Relaxed structures from a DFT study of the reaction O-AlMe(OiPr)* + N2H4 → O-Al(OiPr)(NHNH2)* + CH4 (co-reactant's ligand exchange; following O-H* + AlMe2(OiPr) → O-AlMe(OiPr)* + CH4; the grafted Al is bonded to one O and one OH of the surface) on α-cristobalite SiO2(101) with 4.9 single silanols per nm²

They can include metastable forms, forms that only their symmetry keeps from distorting, and reference structures, such as a clean host or a free molecule. Many lattices were held, and may come from another functional. Learned potentials proposed many of the starting structures, and made any amorphous part.

A slab (1 Al, 3 C, 25 H, 2 N, 65 O and 32 Si atoms), relaxed in r2SCAN+rVV10 with the first 40 atoms held:
128
Lattice="12.8567 0 0 -2.0524 12.6918 0 0 0 25" pbc="T T F"
H 7.08 2.814 6
H 3.353 5.987 6
H -0.375 9.16 6
H 8.755 12.333 6
H 1.73 0.184 6.474
H 10.859 3.357 6.474
H 7.132 6.53 6.474
H 3.405 9.703 6.474
O 5.86 1.102 7.332
O 2.133 4.275 7.332
O 11.262 7.448 7.332
O 7.535 10.621 7.332
Si 6.589 2.542 7.355
Si 2.862 5.715 7.355
Si -0.866 8.888 7.355
Si 8.264 12.061 7.355
Si 2.254 0.294 7.843
O 9.266 0.518 7.774
Si 11.383 3.467 7.843
O 5.539 3.691 7.774
Si 7.656 6.64 7.843
O 1.812 6.864 7.774
Si 3.929 9.813 7.843
O 10.942 10.037 7.774
O 0 2.816 7.898
O 9.129 5.989 7.898
O 5.402 9.162 7.898
O 1.675 12.335 7.898
Si 5.232 0.017 8.345
O 2.383 1.84 8.29
Si 1.505 3.19 8.345
O 11.512 5.013 8.29
Si 10.634 6.363 8.345
O 7.785 8.186 8.29
Si 6.907 9.536 8.345
O 4.058 11.358 8.29
O 7.806 2.577 8.414
O 4.078 5.75 8.414
O 0.351 8.923 8.414
O 9.48 12.096 8.414
Si 1.644 8.062 8.843
Si 9.106 1.719 8.856
O 10.409 2.673 8.868
Si 5.378 4.898 8.864
O 6.686 5.845 8.863
O 2.952 9.014 8.869
Si 10.783 11.238 8.853
O -0.774 12.197 8.864
O 5.238 0.67 9.82
O 1.545 3.825 9.828
O 10.641 6.997 9.829
O 6.972 10.152 9.832
O 1.377 7.437 10.306
O 10.606 10.66 10.349
O 8.919 1.149 10.363
O 5.184 4.404 10.393
O 0.059 2.172 11.22
O 5.51 8.464 11.234
O 1.73 11.696 11.231
Si 4.557 0.422 11.259
Si 0.867 3.577 11.265
O 9.216 5.328 11.274
Si 9.99 6.755 11.282
Si 6.307 9.868 11.267
O 5.268 11.087 11.547
O 3.579 1.639 11.637
O -0.147 4.792 11.587
O 8.972 7.96 11.632
Si 1.905 7.653 11.814
Si 9.398 1.352 11.9
Si 5.629 4.602 11.944
Si 11.091 10.88 11.881
O 3.373 7.011 11.975
O 2.057 9.221 12.148
O -0.303 10.253 12.135
O 10.873 0.766 12.159
O 7.102 3.98 12.169
O -1.647 12.451 12.239
O 9.445 2.906 12.316
O 5.765 0.414 12.352
Si 12.431 1.133 12.373
O 1.997 3.573 12.42
Si 8.654 4.315 12.416
O 5.722 6.146 12.433
O 11.164 6.773 12.394
Si 4.854 7.519 12.391
O 7.428 9.905 12.429
Si 1.256 10.617 12.361
Si 5.029 12.239 12.633
Si -0.38 5.901 12.746
O 8.359 0.501 12.831
Si 3.337 2.746 12.809
O 0.89 6.908 12.838
Si 8.791 9.086 12.793
O 10.019 10.134 12.827
O 4.589 3.772 12.861
O -0.179 1.819 13.831
O 4.861 8.395 13.752
O 1.629 11.173 13.805
O 8.86 4.993 13.881
O 4.62 11.402 14.042
H 4.928 10.466 14.051
H 0.726 1.751 14.175
O 3.027 2.057 14.232
H 9.773 5.072 14.193
O -0.703 5.168 14.163
H -0.381 4.264 14.274
H 8.339 7.52 14.318
O 8.693 8.413 14.258
H 4.057 8.355 14.417
H 3.677 1.436 14.658
H 2.026 8.849 14.761
H 5.934 2.748 14.889
Al 2.893 11.479 14.932
H 7.257 1.574 15.03
O 4.812 0.423 15.449
N 2.833 8.713 15.368
C 6.506 2.138 15.593
N 3.076 10.016 16
H 2.499 8.078 16.092
H 7.033 2.809 16.276
C 5.594 1.197 16.361
H 3.899 9.903 16.579
H 5.057 12.396 16.739
H 4.884 1.793 16.952
C 6.37 0.289 17.3
H 3.644 12.297 17.825
H 6.916 0.873 18.046

A slab (1 Al, 3 C, 25 H, 2 N, 65 O and 32 Si atoms), relaxed in r2SCAN+rVV10 with the first 40 atoms held:
128
Lattice="12.8567 0 0 -2.0524 12.6918 0 0 0 25" pbc="T T F"
H 7.08 2.814 6
H 3.353 5.987 6
H -0.375 9.16 6
H 8.755 12.333 6
H 1.73 0.184 6.474
H 10.859 3.357 6.474
H 7.132 6.53 6.474
H 3.405 9.703 6.474
O 5.86 1.102 7.332
O 2.133 4.275 7.332
O 11.262 7.448 7.332
O 7.535 10.621 7.332
Si 6.589 2.542 7.355
Si 2.862 5.715 7.355
Si -0.866 8.888 7.355
Si 8.264 12.061 7.355
Si 2.254 0.294 7.843
O 9.266 0.518 7.774
Si 11.383 3.467 7.843
O 5.539 3.691 7.774
Si 7.656 6.64 7.843
O 1.812 6.864 7.774
Si 3.929 9.813 7.843
O 10.942 10.037 7.774
O 0 2.816 7.898
O 9.129 5.989 7.898
O 5.402 9.162 7.898
O 1.675 12.335 7.898
Si 5.232 0.017 8.345
O 2.383 1.84 8.29
Si 1.505 3.19 8.345
O 11.512 5.013 8.29
Si 10.634 6.363 8.345
O 7.785 8.186 8.29
Si 6.907 9.536 8.345
O 4.058 11.358 8.29
O 7.806 2.577 8.414
O 4.078 5.75 8.414
O 0.351 8.923 8.414
O 9.48 12.096 8.414
Si 1.644 8.062 8.843
Si 9.106 1.719 8.856
O 10.409 2.673 8.867
Si 5.378 4.898 8.864
O 6.686 5.845 8.863
O 2.952 9.014 8.869
Si 10.782 11.238 8.852
O -0.774 12.196 8.864
O 5.239 0.67 9.82
O 1.548 3.821 9.829
O 10.639 6.998 9.829
O 6.974 10.153 9.831
O 1.379 7.439 10.307
O 10.603 10.661 10.348
O 8.917 1.147 10.362
O 5.185 4.403 10.392
O 0.053 2.174 11.221
O 5.512 8.465 11.233
O 1.731 11.695 11.226
Si 4.558 0.421 11.258
Si 0.869 3.575 11.267
O 9.218 5.332 11.28
Si 9.992 6.758 11.285
Si 6.309 9.868 11.266
O 5.272 11.089 11.545
O 3.581 1.637 11.64
O -0.14 4.795 11.589
O 8.976 7.962 11.639
Si 1.908 7.655 11.814
Si 9.397 1.352 11.899
Si 5.632 4.6 11.943
Si 11.092 10.882 11.878
O 3.376 7.012 11.974
O 2.06 9.223 12.149
O -0.303 10.251 12.128
O 10.871 0.76 12.156
O 7.104 3.976 12.165
O -1.644 12.453 12.235
O 9.449 2.907 12.31
O 5.765 0.408 12.352
Si 12.427 1.131 12.371
O 1.995 3.563 12.426
Si 8.656 4.313 12.417
O 5.727 6.144 12.43
O 11.17 6.776 12.393
Si 4.859 7.518 12.389
O 7.429 9.906 12.428
Si 1.255 10.617 12.356
Si 5.032 12.238 12.633
Si -0.375 5.904 12.746
O 8.354 0.508 12.834
Si 3.341 2.744 12.813
O 0.895 6.911 12.84
Si 8.793 9.093 12.796
O 10.022 10.138 12.828
O 4.588 3.774 12.859
O -0.186 1.815 13.831
O 4.869 8.39 13.753
O 1.62 11.176 13.801
O 8.854 4.982 13.886
O 4.625 11.398 14.04
H 4.94 10.464 14.051
H 0.714 1.741 14.182
O 3.04 2.057 14.24
H 9.765 5.084 14.196
O -0.699 5.171 14.164
H -0.382 4.265 14.273
H 8.261 7.579 14.347
O 8.7 8.432 14.267
H 4.064 8.353 14.417
H 6.736 2.119 14.624
H 3.706 1.466 14.68
H 2.03 8.836 14.768
Al 2.893 11.472 14.918
O 4.87 0.415 15.446
H 5.47 3.041 15.446
N 2.843 8.71 15.37
C 6.301 2.347 15.601
N 3.077 10.018 15.996
H 2.518 8.075 16.098
H 7.061 2.85 16.203
C 5.814 1.086 16.292
H 6.679 0.422 16.457
H 3.896 9.908 16.581
H 4.281 2.017 17.476
C 5.156 1.379 17.628
H 4.826 0.454 18.108
H 5.848 1.893 18.301

A slab (1 Al, 3 C, 25 H, 2 N, 65 O and 32 Si atoms), relaxed in r2SCAN+rVV10 with the first 40 atoms held:
128
Lattice="12.8567 0 0 -2.0524 12.6918 0 0 0 25" pbc="T T F"
H 7.08 2.814 6
H 3.353 5.987 6
H -0.375 9.16 6
H 8.755 12.333 6
H 1.73 0.184 6.474
H 10.859 3.357 6.474
H 7.132 6.53 6.474
H 3.405 9.703 6.474
O 5.86 1.102 7.332
O 2.133 4.275 7.332
O 11.262 7.448 7.332
O 7.535 10.621 7.332
Si 6.589 2.542 7.355
Si 2.862 5.715 7.355
Si -0.866 8.888 7.355
Si 8.264 12.061 7.355
Si 2.254 0.294 7.843
O 9.266 0.518 7.774
Si 11.383 3.467 7.843
O 5.539 3.691 7.774
Si 7.656 6.64 7.843
O 1.812 6.864 7.774
Si 3.929 9.813 7.843
O 10.942 10.037 7.774
O 0 2.816 7.898
O 9.129 5.989 7.898
O 5.402 9.162 7.898
O 1.675 12.335 7.898
Si 5.232 0.017 8.345
O 2.383 1.84 8.29
Si 1.505 3.19 8.345
O 11.512 5.013 8.29
Si 10.634 6.363 8.345
O 7.785 8.186 8.29
Si 6.907 9.536 8.345
O 4.058 11.358 8.29
O 7.806 2.577 8.414
O 4.078 5.75 8.414
O 0.351 8.923 8.414
O 9.48 12.096 8.414
Si 1.644 8.062 8.844
Si 9.106 1.719 8.856
O 10.409 2.673 8.868
Si 5.377 4.898 8.865
O 6.686 5.844 8.863
O 2.953 9.013 8.869
Si 10.783 11.238 8.853
O -0.775 12.198 8.864
O 5.241 0.673 9.82
O 1.543 3.827 9.826
O 10.646 6.995 9.829
O 6.967 10.154 9.833
O 1.377 7.439 10.309
O 10.61 10.659 10.348
O 8.918 1.148 10.363
O 5.181 4.404 10.394
O 0.058 2.17 11.218
O 5.515 8.447 11.216
O 1.727 11.689 11.207
Si 4.553 0.415 11.254
Si 0.863 3.577 11.262
O 9.216 5.32 11.266
Si 9.988 6.749 11.277
Si 6.305 9.855 11.268
O 3.576 1.631 11.636
O -0.154 4.79 11.584
O 8.969 7.953 11.62
O 5.258 11.064 11.565
Si 1.898 7.659 11.82
Si 9.393 1.347 11.901
Si 5.623 4.597 11.947
Si 11.093 10.879 11.882
O 3.365 7.013 11.983
O 2.058 9.226 12.148
O -0.301 10.258 12.144
O 10.87 0.769 12.164
O 7.098 3.983 12.173
O -1.652 12.45 12.241
O 9.434 2.9 12.324
O 5.759 0.401 12.352
Si 12.429 1.133 12.373
O 1.998 3.579 12.412
Si 8.652 4.313 12.413
O 5.711 6.14 12.44
O 11.156 6.768 12.395
Si 4.851 7.517 12.379
O 7.427 9.89 12.429
Si 1.262 10.623 12.357
Si 5.022 12.227 12.638
Si -0.385 5.898 12.743
O 8.356 0.485 12.826
Si 3.33 2.74 12.805
O 0.881 6.907 12.837
Si 8.793 9.075 12.786
O 10.017 10.127 12.821
O 4.589 3.758 12.864
O 4.885 8.414 13.727
O -0.174 1.824 13.829
O 1.649 11.218 13.779
O 8.867 5.003 13.874
H 4.981 10.509 14.132
O 4.606 11.414 14.064
H 0.736 1.763 14.162
O 3 2.055 14.225
H 9.783 5.07 14.182
O -0.71 5.159 14.158
O 8.704 8.387 14.245
H -0.394 4.252 14.261
H 8.403 7.473 14.287
H 4.107 8.47 14.388
H 6.304 2.408 14.605
H 3.64 1.418 14.65
Al 2.89 11.516 14.934
H 7.415 1.195 15.281
H 2.055 8.556 15.412
O 4.759 0.455 15.456
C 6.662 1.949 15.531
N 3.025 8.809 15.6
H 7.152 2.725 16.126
N 3.128 10.157 16.119
C 5.512 1.325 16.303
H 3.366 8.166 16.31
H 4.82 2.123 16.608
H 2.715 10.212 17.044
H 4.615 12.464 17.264
C 5.986 0.585 17.541
H 5.139 0.158 18.084
H 6.522 1.259 18.215

A slab (1 Al, 3 C, 25 H, 2 N, 65 O and 32 Si atoms), relaxed in r2SCAN+rVV10 with the first 40 atoms held:
128
Lattice="12.8567 0 0 -2.0524 12.6918 0 0 0 25" pbc="T T F"
H 7.08 2.814 6
H 3.353 5.987 6
H -0.375 9.16 6
H 8.755 12.333 6
H 1.73 0.184 6.474
H 10.859 3.357 6.474
H 7.132 6.53 6.474
H 3.405 9.703 6.474
O 5.86 1.102 7.332
O 2.133 4.275 7.332
O 11.262 7.448 7.332
O 7.535 10.621 7.332
Si 6.589 2.542 7.355
Si 2.862 5.715 7.355
Si -0.866 8.888 7.355
Si 8.264 12.061 7.355
Si 2.254 0.294 7.843
O 9.266 0.518 7.774
Si 11.383 3.467 7.843
O 5.539 3.691 7.774
Si 7.656 6.64 7.843
O 1.812 6.864 7.774
Si 3.929 9.813 7.843
O 10.942 10.037 7.774
O 0 2.816 7.898
O 9.129 5.989 7.898
O 5.402 9.162 7.898
O 1.675 12.335 7.898
Si 5.232 0.017 8.345
O 2.383 1.84 8.29
Si 1.505 3.19 8.345
O 11.512 5.013 8.29
Si 10.634 6.363 8.345
O 7.785 8.186 8.29
Si 6.907 9.536 8.345
O 4.058 11.358 8.29
O 7.806 2.577 8.414
O 4.078 5.75 8.414
O 0.351 8.923 8.414
O 9.48 12.096 8.414
Si 1.644 8.062 8.843
Si 9.106 1.72 8.856
O 10.409 2.673 8.868
Si 5.378 4.898 8.865
O 6.686 5.845 8.863
O 2.952 9.014 8.87
Si 10.782 11.238 8.853
O -0.774 12.196 8.865
O 5.238 0.67 9.82
O 1.544 3.822 9.829
O 10.647 7 9.827
O 6.971 10.151 9.833
O 1.378 7.437 10.306
O 10.601 10.659 10.348
O 8.919 1.152 10.364
O 5.186 4.404 10.394
O 0.054 2.173 11.225
O 5.508 8.47 11.24
O 1.726 11.697 11.227
Si 4.555 0.422 11.258
Si 0.865 3.576 11.268
O 9.213 5.331 11.261
Si 9.988 6.757 11.275
Si 6.31 9.87 11.271
O 3.579 1.64 11.638
O -0.146 4.795 11.589
O 8.972 7.962 11.622
O 5.275 11.093 11.552
Si 1.904 7.655 11.814
Si 9.396 1.358 11.901
Si 5.629 4.606 11.946
Si 11.086 10.878 11.88
O 3.371 7.013 11.978
O 2.056 9.224 12.146
O -0.307 10.252 12.13
O 10.868 0.767 12.164
O 7.103 3.987 12.174
O -1.653 12.449 12.238
O 9.446 2.914 12.314
O 5.761 0.411 12.353
Si 12.427 1.131 12.376
O 1.995 3.57 12.423
Si 8.656 4.322 12.41
O 5.72 6.149 12.434
O 11.159 6.773 12.391
Si 4.852 7.522 12.395
O 7.431 9.906 12.432
Si 1.252 10.618 12.356
Si 5.03 12.245 12.637
Si -0.383 5.906 12.745
O 8.351 0.517 12.835
Si 3.338 2.747 12.81
O 0.886 6.914 12.838
Si 8.789 9.079 12.792
O 10.018 10.128 12.828
O 4.587 3.775 12.86
O -0.181 1.812 13.836
O 4.855 8.397 13.757
O 1.62 11.176 13.801
O 8.876 5.011 13.871
O 4.621 11.412 14.049
H 4.936 10.478 14.065
H 0.723 1.742 14.18
O 3.031 2.061 14.236
H 9.791 5.06 14.185
O -0.713 5.176 14.163
O 8.681 8.389 14.248
H -0.37 4.282 14.288
H 8.429 7.459 14.286
H 4.054 8.356 14.421
H 3.69 1.461 14.674
H 6.983 1.872 14.766
H 2.019 8.85 14.777
Al 2.888 11.481 14.922
H 5.664 2.958 15.23
N 2.831 8.72 15.38
O 4.838 0.421 15.453
C 6.403 2.248 15.613
N 3.078 10.028 16
H 2.5 8.092 16.112
H 7.084 2.787 16.277
C 5.71 1.117 16.353
H 3.898 9.914 16.582
H 6.477 0.414 16.721
H 4.128 2.31 17.182
C 4.897 1.615 17.533
H 4.403 0.784 18.04
H 5.533 2.137 18.253

A slab (1 Al, 3 C, 25 H, 2 N, 65 O and 32 Si atoms), relaxed in r2SCAN+rVV10 with the first 40 atoms held:
128
Lattice="12.8567 0 0 -2.0524 12.6918 0 0 0 25" pbc="T T F"
H 7.08 2.814 6
H 3.353 5.987 6
H -0.375 9.16 6
H 8.755 12.333 6
H 1.73 0.184 6.474
H 10.859 3.357 6.474
H 7.132 6.53 6.474
H 3.405 9.703 6.474
O 5.86 1.102 7.332
O 2.133 4.275 7.332
O 11.262 7.448 7.332
O 7.535 10.621 7.332
Si 6.589 2.542 7.355
Si 2.862 5.715 7.355
Si -0.866 8.888 7.355
Si 8.264 12.061 7.355
Si 2.254 0.294 7.843
O 9.266 0.518 7.774
Si 11.383 3.467 7.843
O 5.539 3.691 7.774
Si 7.656 6.64 7.843
O 1.812 6.864 7.774
Si 3.929 9.813 7.843
O 10.942 10.037 7.774
O 0 2.816 7.898
O 9.129 5.989 7.898
O 5.402 9.162 7.898
O 1.675 12.335 7.898
Si 5.232 0.017 8.345
O 2.383 1.84 8.29
Si 1.505 3.19 8.345
O 11.512 5.013 8.29
Si 10.634 6.363 8.345
O 7.785 8.186 8.29
Si 6.907 9.536 8.345
O 4.058 11.358 8.29
O 7.806 2.577 8.414
O 4.078 5.75 8.414
O 0.351 8.923 8.414
O 9.48 12.096 8.414
Si 9.101 1.719 8.848
Si 5.38 4.895 8.847
O 10.409 2.67 8.866
O 6.682 5.849 8.868
Si 1.649 8.068 8.864
O 2.959 9.014 8.866
Si 10.776 11.241 8.856
O -0.77 12.187 8.867
O 5.289 0.632 9.834
O 1.567 3.783 9.847
O 10.676 7.001 9.825
O 6.925 10.171 9.826
O 8.847 1.149 10.334
O 5.193 4.322 10.349
O 1.443 7.534 10.38
O 10.529 10.71 10.362
O 0.077 2.081 11.202
O 9.227 5.302 11.205
O 5.488 8.481 11.234
O 1.806 11.578 11.195
Si 4.629 0.304 11.264
Si 0.876 3.482 11.271
Si 10.015 6.718 11.264
Si 6.267 9.905 11.271
O 3.57 1.501 11.58
O -0.116 4.709 11.599
O 8.993 7.914 11.618
O 5.244 11.101 11.627
Si 9.37 1.33 11.854
Si 5.685 4.527 11.876
Si 1.898 7.702 11.931
Si 11.028 10.873 11.895
O 10.827 0.663 11.992
O -0.351 10.255 12.03
O 7.155 3.925 12.13
O 3.387 7.106 12.131
O 9.529 2.891 12.251
O 5.748 6.078 12.304
O 5.752 0.351 12.425
Si 12.331 1.118 12.378
O 2.027 3.43 12.43
Si 8.713 4.276 12.357
O 11.173 6.694 12.392
Si 4.931 7.473 12.382
O 1.968 9.241 12.415
O 7.436 9.906 12.386
Si 1.175 10.655 12.393
O -1.737 12.416 12.388
Si 3.411 2.657 12.679
O 8.328 0.583 12.832
O 4.642 3.684 12.802
Si -0.369 5.817 12.754
Si 8.748 9.04 12.758
Si 5.054 12.219 12.792
O 0.886 6.831 12.853
O 10.016 10.041 12.852
O 12.413 1.965 13.743
O 8.943 4.977 13.814
O 5.127 8.177 13.839
O 1.325 11.464 13.757
H -0.544 4.068 14.11
O -0.7 5.028 14.141
O 3.358 1.861 14.158
H 9.85 4.935 14.152
H 6.038 8.236 14.162
O 8.399 8.313 14.173
O 4.952 11.525 14.248
H 8.702 7.403 14.283
H 4.67 10.604 14.275
H -0.105 1.619 14.667
H 4.096 2.047 14.778
H -1.325 12.159 14.808
Al 3.082 0.047 14.866
N -0.685 12.659 15.413
N 0.642 1.113 15.92
O 4.297 0.512 15.986
H 1.319 1.825 16.184
H 6.891 0.733 16.37
H 3.298 11.512 16.498
H 0.171 0.85 16.784
C 2.996 12.472 16.944
C 6.302 0.569 17.274
H 6.03 1.538 17.705
H 1.238 11.649 17.904
H 6.923 0.031 17.996
C 2.143 12.202 18.173
H 3.894 0.456 18.635
H 2.696 11.618 18.914
